Compound  Symmetry  Functional  Bulk modulus K [GPa]
TaPt4 intermetallic  I4/m  PBEsol  287
AcRb2STe3Y  Pm  PET-MAD-S 1.6 (machine-learned potential)  28